MACE-MPA-0 (machine-learned potential) gives Na2Li4MnCl8 (space group I4/mmm) an average volume per atom of 20.7 Å³/atom.